tetragonal TaCo3 intermetallic (I4/mmm, No. 139) by r2SCAN meta-GGA → L* 81, a* value -1, b* -2, chroma C* 2
Sr2CuAu6Al (C2/m) by r2SCAN meta-GGA → L* 81, a* value 0.00, b* 3, chroma C* 3
monoclinic La2MgIr2 intermetallic (C2/c, No. 15) by r2SCAN meta-GGA → L* 75, a* value 4, b* -2, chroma C* 4
cubic ZrCoRhSn intermetallic (F-43m, No. 216) by r2SCAN meta-GGA → L* 78, a* value -4, b* 7, chroma C* 8
Pd6AuBi (P4/mmm) by r2SCAN meta-GGA → L* 83, a* value 1, b* 2, chroma C* 2
Ir2P (Fm-3m) by r2SCAN meta-GGA → L* 65, a* value -1, b* -13, chroma C* 13
cubic PrV2Al20 intermetallic (Fd-3m, No. 227) by r2SCAN meta-GGA → L* 85, a* value -1, b* 3, chroma C* 3
orthorhombic Ba3Mg2In9 intermetallic (Immm, No. 71) by r2SCAN meta-GGA → L* 84, a* value -1, b* 0.00, chroma C* 1
Sc2GaAl (Pmma) by r2SCAN meta-GGA → L* 82, a* value 0.00, b* 2, chroma C* 2
tetragonal zirconium niobium silicide ZrNbSi (P4/nmm, No. 129) by r2SCAN meta-GGA → L* 77, a* value -1, b* -2, chroma C* 2
cubic Cu2CoGa intermetallic (F-43m, No. 216) by r2SCAN meta-GGA → L* 83, a* value 5, b* 4, chroma C* 6
Ni2NbAl (P63/mmc) by r2SCAN meta-GGA → L* 81, a* value -1, b* 4, chroma C* 4
monoclinic Y4PdTeSe2 (P2/m, No. 10) by r2SCAN+rVV10 → L* 61, a* value 4, b* -1, chroma C* 4
hexagonal sodium thallium telluride NaTlTe2 (P-6m2, No. 187) by r2SCAN+rVV10 → L* 56, a* value 15, b* -1, chroma C* 15
hexagonal Ca3Pd2Ag3 intermetallic (P-62m, No. 189) by r2SCAN meta-GGA → L* 82, a* value -3, b* 13, chroma C* 13
TiWNi6 (P-6m2) by r2SCAN meta-GGA → L* 84, a* value -1, b* 0.00, chroma C* 1